RP-type layered perovskite Ba5Zr4O13, fully relaxed, space group C2/c, axes of the ideal Ruddlesden-Popper cell with a ≤ b
functional: LDA
remark: this method missed its lab check; its symmetry isn't settled
unit-cell edge length a: 4.150 Å
b lattice parameter: 4.150 Å
lattice parameter c: 38.015 Å
V_f.u.: 327.35 Å^3

Ca-doped rocksalt AlN with 6.25% cation substitution and charge-compensating vacancies on 2.08% of the nitrogen sites, relaxed lattice parameters and positions (zero stress), one Al45Ca3N47 SQS, no configurational averaging
functional: r²SCAN+rVV10
remark: not checked against measurements
unit-cell edge length a: 4.101 Å